| Compound | Space group | Method | Magnetisation μ$_{0M}$ [T] |
|---|---|---|---|
| NiVO$_{3}$ | P$\bar{1}$, no. 2 | r²SCAN+U | 0.00 |